Computed values

Task: estimate the HSE06 ΔSCF on r2SCAN+rVV10 geometries result for a C atom (in C6H15O3Si; bonded to 3 H and C; one of 3 alike) of reacted Si(OEt)4 (split into C6H15FO3Si (with F from the slab, with no bond to the surface) and C2H5O (on Si)) on F-terminated Si(100)-(2×1) (one F per dimer atom) (coverage 0.85 per nm²) (remark: not checked against measurements; other products may be lower).
Answer: core-level C 1s binding-energy shift (relative to C bonded to 3 H and C in gaseous Si(OEt)4) -0.17 eV

Q: What does optB88-vdW//rev-vdW-DF2 give for the splitting of adsorbed CH3C(CH2)(CH3)N into adsorbed CH3C(CH2)CH3 and one nitrogen adatom on Si-terminated Mo3Si(110) with silicon predeposited at an areal density of 14.8 atoms/nm² (1.35 nm² cell) (remark: not checked against measurements; the surface itself rearranges; an adsorbed state may be short-lived; the layer rearranges into a higher form than its reference, and a lower one may exist; the layer rearranges into a lower form than its reference; the layer has a lower arrangement that the search missed)?
A: The reaction energy (each species adsorbed separately) is -0.40 eV.

Q: What does r2SCAN+rVV10 give for one Mg atom on suspended single-layer 1H-WSe2 with a pair of neighbouring V_Se in the upper face (remark: this method missed its lab check)?
A: The binding energy (at its deepest site, against the free atom, positive if bound) is 1.59 eV, the energy relative to the free atom (at the transition state for passing through) is 1.99 eV, the energy relative to bulk Mg (at its deepest site) is 0.22 eV, the energy relative to bulk Mg (at the transition state for passing through) is 3.80 eV, the energy relative to an adatom on the pristine sheet (at its deepest site) is -1.33 eV and the energy relative to an adatom on the pristine sheet (at the transition state for passing through) is 2.25 eV.

Task: estimate the r2SCAN result for an In atom (neighbours O at 2.12, 2.13, 2.17, 2.19 and 2.22 Å; H at 2.05 Å; nearest metal In at 2.97 Å; 2.05 Å from the defect) at an O vacancy holding one H (charge 0; as H on metal; the missing O was bonded to 2 In and 2 Ga; nearest metals Ga at 1.8 Å, In at 2.0 Å, In at 2.3 Å, Ga at 2.5 Å and Ga at 3.7 Å) in amorphous In-Ga oxide (In:Ga = 1:2) (remark: not checked against measurements; a learned potential made the glass; it may ionize in a larger cell; this method's Ga and In couplings were 30 to 70% too small in two measured radicals; the isotropic part lacks core polarization; this form is never the stable one in HSE06).
Answer: isotropic ¹¹⁵In hyperfine coupling 115 MHz, principal ¹¹⁵In hyperfine value (smallest in size) 109 MHz, principal ¹¹⁵In hyperfine value (middle in size) 110 MHz and principal ¹¹⁵In hyperfine value (largest in size) 128 MHz

Q: What does r2SCAN on HSE06 geometries give for the Sc_Hf–N_O center in ordered Hf0.5Zr0.5O2 [Pc] (polar orthorhombic phase, Hf and Zr in alternate (001) planes, charge +1, spin 1/2, on the O site with 2 Hf and 1 Zr at a mean 2.11 Å, about C1 symmetry, nucleus: N with 1 O at 1.39 Å, 1 Sc at 2.08 Å and 1 Zr at 2.21 Å, part of the defect and with the most spin) (remark: in a test radical the isotropic part was over 25% off the all-electron value)?
A: The isotropic ¹⁴N hyperfine coupling a is 53.5 MHz and the axial ¹⁴N hyperfine coupling b (A∥ = a + 2b) is 39.9 MHz.

Task: estimate the r2SCAN-D4/SMD//B3LYP-D4 result for F⁻-mediated scission of the Si-Si σ bond in SiF3-SiF3 in water (cluster model of silicon) (3 further explicit waters, etchant at 1 mol/L, associative path) (remark: this method missed its lab check; no saddle was found, so a constrained structure stands in for it).
Answer: Gibbs energy of the first transition state relative to the separated reactants (Si-O forms and H transfer, 25 °C) 12.9 kJ/mol

Task: estimate the r2SCAN-D4//ωB97X-D3(BJ) result for the product adduct Ti(CH3CH(CH3)O)3I···CH3CH(CH3)OH of the gas-phase protolysis of Ti(CH3CH(CH3)O)4 by HI (singlet) (remark: not checked against measurements).
Answer: enthalpy at 298 K relative to the separated reactants -73.7 kJ/mol

Q: What does r2SCAN ΔSCF on r2SCAN+rVV10 geometries give for a surface Mo atom (bonded to 10 Mo, and to 2 O and C of the adsorbate; 0.2 Å above the adsorbate-free surface's top heavy atom) beside the adsorbed product of the step CCTBA → CO* + C11H10Co2O5* (CCTBA dissociates at its Co-C bond) on bare Mo(110) (coverage 0.89 per nm²) (remark: its lab check passed, but had no case like this; the product may have lower forms)?
A: The core-level Mo 3d5/2 binding energy (from the Fermi level, calibrated to one measured line) is 228.05 eV, the core-level Mo 3d5/2 binding-energy shift (relative to the substrate's own line) is 0.16 eV, the initial-state part of the Mo 3d5/2 shift (relative to the substrate's own line) is 0.30 eV and the final-state (screening) part of the Mo 3d5/2 shift (relative to the substrate's own line) is -0.14 eV.

Task: estimate the DD-PBE0 on HSE06 geometries result for the Mg_Zn–Li_Zn center in B4 ZnO (charge 0, spin 1/2, about Cs symmetry, nucleus: Mg with 4 O at 1.93 to 1.97 Å, part of the defect, 3.28 Å from the atom with the most spin) (remark: the isotropic part lacks core polarization).
Answer: isotropic ²⁵Mg hyperfine coupling a 0.19 MHz and axial ²⁵Mg hyperfine coupling b (A∥ = a + 2b) -0.08 MHz

Q: What does rev-vdW-DF2 give for Si/Ti-terminated TiSi(210) with one Ti atom 0.8 Å below the surface replaced by Sb (axes b < c < a, Sb relaxes off the site) (remark: this method missed its lab check on pure metals)?
A: The substitution energy (Sb taken from gaseous SbH3 minus 3/2 H2, Ti returned to solid Ti) is 0.74 eV and the segregation energy (from the like site 5.1 Å deep, negative if this site is favored) is -2.73 eV.

Task: estimate the DD-r2SCAN result for the Si_As–Si_As center in cubic GaAs (in its lowest form at each charge).
Answer: transition level above valence band (0/-1) 0.12 eV, pressure coefficient of the transition level's height above the valence band (0/-1) 1 meV/GPa and pressure coefficient of the transition level's depth below the conduction band (0/-1) 113 meV/GPa

Task: estimate the RPBE result for an individual In atom on an uncovered TaC(100) substrate (remark: the same calculation in r2SCAN+rVV10 missed its lab check on metal adatoms).
Answer: adsorption energy from the free atom (negative if bound) -1.675 eV

Task: estimate the r2SCAN molecular dynamics result for the recoil ejection of CuI from the surface of initially bare Cu(111), then modified (added I: 4.6 per nm²) (kick along the outward normal to the group CuI as a whole with ligands that it shared with its neighbours, which has 9 Cu-Cu and 2 I-Cu bonds to the surface and whose Cu lies 2.22 Å below the highest atom, 0.66 nm² cell at 0 K, one trajectory after a recoil of 6.109 eV).
Answer: largest displacement in the slab (as the CuI comes clear) 2.53 Å

Q: What does RPBE//r2SCAN+rVV10 give for the reaction 1/2 O2(g) → O(surface) on O-covered Ta(110) at a coverage of 6.5 O atoms/nm², starting from the clean surface (0.92 nm² cell) (remark: r2SCAN+rVV10 missed its lab check)?
A: The mean reaction energy (from zero up to this coverage) is -4.53 eV and the mean reaction energy (from 4.3 per nm² up to this coverage) is -4.35 eV.

Q: What does r2SCAN ΔSCF on r2SCAN+rVV10 geometries give for a C atom (in C8H17N2Ni; bonded to H, N and 2 C; C-N 1.47 Å, C-C 1.52 to 1.53 Å) of the adsorbed product of the step O-H* + Ni(iPr-amd)2 → O-Ni(iPr-amd)* + HiPr-amd (iPr-amd = N,N'-diisopropylacetamidinato) on α-cristobalite SiO2(101) with 4.9 single silanols per nm² (coverage 0.61 per nm²) (remark: not checked against measurements; the product may have lower forms)?
A: The core-level C 1s binding-energy shift (relative to C bonded to 4 H in gaseous CH4) is 0.51 eV, the initial-state part of the C 1s shift (relative to C bonded to 4 H in gaseous CH4) is 2.32 eV and the final-state (screening) part of the C 1s shift (relative to C bonded to 4 H in gaseous CH4) is -1.81 eV.

Q: What does PBEsol on HSE06 geometries give for the Al_Si–Al_Si center in 4H-SiC (4H polytype, charge -1, spin 1/2, on the hexagonal site of Si and the hexagonal site of Si, about Cs symmetry, nucleus: C with 4 Si at 1.87 to 1.89 Å, 2.99 Å from the atom with the most spin, mean of 2 alike)?
A: The isotropic ¹³C hyperfine coupling a is 1.19 MHz, the axial ¹³C hyperfine coupling b (A∥ = a + 2b) is 2.52 MHz and the net spin on the atom (in its Voronoi cell) is 0.022 electrons.

Q: What does rev-vdW-DF2 give for a single PtSe2 sheet on a polar monolayer Al2Se3 substrate of the α-In2Se3 structure type (1×1 on 1×1 cells, the polar layer strained to fit, the polar layer's dipole away from PtSe2, which lies on its sixfold side) (remark: not checked against measurements)?
A: The valence band maximum relative to the vacuum above is -5.829 eV and the conduction band minimum relative to the vacuum above is -5.118 eV.

Q: What does PBEsol give for polar orthorhombic HfO2 (space group Pca2_1) with 6.25% of the cations replaced by Y and 6.25% by Ta ((001) film at +2% biaxial strain, one quasi-random Hf28Y2Ta2O64 cell, uniform polarization reversal through the tetragonal structure) (remark: not checked against measurements; the tetragonal structure is no minimum here, so the path may pass by others)?
A: The energy of the reversed state relative to the start, with the dopants left in place is -3.4 meV per formula unit and the spontaneous polarization (half the charge switched along c) is 46.2 μC/cm².

Q: What does HSE06 give for F on O's site next to Fe on Ga's site in beta-Ga2O3 [C2/m] (charge 0, spin 2, on the O site with 3 Ga at a mean 1.91 Å and the Ga site with 6 O at a mean 2.00 Å, about C1 symmetry, nucleus: O with 3 Ga at 1.84 to 2.03 Å and 1 Fe at 2.13 Å, 2.13 Å from the atom with the most spin)?
A: The principal ¹⁷O hyperfine value (smallest in size) is -8.31 MHz, the principal ¹⁷O hyperfine value (middle in size) is -9.05 MHz, the principal ¹⁷O hyperfine value (largest in size) is -15.1 MHz and the core-polarization part of the isotropic ¹⁷O hyperfine coupling is 1.16 MHz.

Task: estimate the r2SCAN result for a Ga atom (bonded to 6 O; 3.66 Å from the defect) at an O vacancy holding one H (charge -1; as H on metal; the missing O was bonded to 3 Ga; nearest metals Ga at 1.5 Å, Ga at 1.5 Å, Ga at 1.8 Å, Ga at 3.3 Å and Ga at 3.5 Å) in amorphous ternary oxide containing gallium and zinc in a mole ratio of 5 to 1 (remark: not checked against measurements; a learned potential made the glass; metals trap two of the electrons; without the cell's charged background, about 0.2 eV higher per unit of positive charge; with the core hole its sign may differ).
Answer: initial-state Ga 1s binding-energy shift (relative to its element's mean in the defect-free film) -0.32 eV and initial-state Ga 1s binding-energy shift (relative to the same atom without the defect) -0.09 eV

Task: estimate the RPBE//r2SCAN+rVV10 result for the reaction Y(NMe2)2* + F* → Y vacancy + YF(NMe2)2(g) at a top Y atom (originally bonded to 3 O and 3 F) on Y2O3(111) (bixbyite, Ia-3, fluorinated surface, 3.1 F/nm²) (1.94 nm² cell) (remark: not checked against measurements; a state may be metastable).
Answer: desorption energy of the etch product 3.62 eV

Task: estimate the rev-vdW-DF2 result for the band of the antisymmetric C-H stretch of CH3 bonded to Si (the higher in wavenumber of 2 such; 2 modes per cell) at the reacting site after the step O-H* + O-SiMe2(NMe2)* → (O)2SiMe2* + HNMe2 (earlier: SiMe2(NMe2)2 binds at O-H and loses NMe2 as HNMe2) on hydroxylated α-Al2O3(0001), with 15.3 bridging OH per nm² (1.4 nm² cell) (remark: such values missed their lab check in r2SCAN+rVV10; the product may have lower forms).
Answer: harmonic wavenumber (intensity-weighted mean) 3050 cm-1

Q: What does r2SCAN+rVV10 give for initially bare Ru(0001), after adsorbing 11.9 I per nm² (0.76 nm² cell) (remark: a rebuilt layer, which a real surface needn't reach)?
A: The mean Bader charge (added I bonded to 2 Ru, with at least one of those over 0.6 Å above it) is -0.14 e and the mean I-Ru bond length (added I bonded to 2 Ru, with at least one of those over 0.6 Å above it) is 2.684 Å.

Task: estimate the ωB97M-V/SMD//B3LYP-D4 result for the third transition state in the aqueous cleavage of the W-O bond of WO2(OH)-OWO2OH (a cluster model of WO3) by HF (3 further explicit waters, etchant at 1 mol/L, a path on which the metal first binds the new group; at this point: W-O breaks).
Answer: intrinsic atomic orbital charge on the central W 2.14 e and intrinsic atomic orbital charge on the leaving O -0.82 e

Q: What does HSE06 on r2SCAN+rVV10 geometries give for rock salt-type AlN:Ca,Sn (16.7% Ca, 16.7% Sn, relative to all cations) (stress-free, one quasi-random Al32Ca8Sn8N48 cell) (remark: not checked against measurements)?
A: The highest filled level relative to the wurtzite phase's (aligned at the anions) is 0.17 eV and the lowest empty level relative to the wurtzite phase's (aligned at the anions) is 1.05 eV.

Q: What does PBEsol give for a rutile TiO2 supercell (16 formula units) with 1 Sc and 1 Sb substituting for Ti atoms (lowest arrangement found, stress-free, space group Fmm2) (remark: not checked against measurements)?
A: The lowest zone-center optical phonon (48-atom cell, no LO-TO splitting) is 30 cm-1 and the highest zone-center optical phonon (48-atom cell, no LO-TO splitting) is 798 cm-1.

Task: estimate the BEEF-vdW on rev-vdW-DF2 geometries result for an ordered monolayer of the phosphonic acid C4H11O3P (R-PO(OH)2 → RPO3H* + ½ H2, R = butyl) on clean titanium (0001) surface (3.85 molecules per nm², 2 per cell) (remark: not checked against measurements; r2SCAN+rVV10's magnetism here may be an artefact; without spin, though the layer may be magnetic).
Answer: reaction energy per molecule (from the uncoated surface and the gas, negative if favourable) -3.57 eV

Q: What does r2SCAN+rVV10 on r2SCAN geometries give for interstitial Au in a-SiCN:H with 39 at.% H (charge -1, Fermi level at mid-gap, mean over cells' lowest sites) (remark: not checked against measurements; the glass is a bond-switching model)?
A: The solution energy (against bulk Au) is 1.16 eV and the solution energy (against a free Au atom) is -2.66 eV.

Task: estimate the r2SCAN with semicore states result for a Ga atom (bonded to 5 O at 1.89 to 2.07 Å) in a-InGaZnO (In:Ga:Zn = 3:2:1) (defect-free, quenched sample 8) (remark: such values missed their lab check; a learned potential made the glass).
Answer: quadrupole coupling C_Q of ⁷¹Ga 7.4 MHz

Task: estimate the PBEsol on HSE06 geometries result for the Ti_Al–Si_Al center in wurtzite AlN (charge -1, spin 3/2, about C1 symmetry).
Answer: net spin on all the Al atoms 0.67 electrons, net spin on all the N atoms 0.60 electrons, net spin on all the Si atoms 0.04 electrons and net spin on all the Ti atoms 1.69 electrons

Q: What does ωB97M-V//ωB97X-D3(BJ) give for the gas-phase abstraction Rh(Me-amd)(CO)2 + Cl → Rh(CH3NC(CH2)NCH3)(CO)2 + HCl (Me-amd: N,N'-dimethylacetamidinate)?
A: The Eckart tunneling factor at the highest transition state (100 °C) is 1, the Eckart tunneling factor at the highest transition state (200 °C) is 1, the Eckart tunneling factor at the highest transition state (300 °C) is 1 and the Eckart tunneling factor at the highest transition state (400 °C) is 1.

Q: What does r2SCAN give for Co_Ga at an a-type edge threading dislocation in GaN [P6_3mc] (Burgers vector 1/3⟨11-20⟩, line along [0001], glide plane (1-100), core structure: 5/7 ring, one defect per 10.4 Å of line) (remark: an electronic state is unsure)?
A: The distance from Co to its nearest atom (in the bulk, charge -1) is 2.01 Å, the Löwdin charge of Co (in the bulk, charge -1) is 1.22 e and the Hirshfeld moment of Co (in the bulk, charge -1) is 2.50 μB.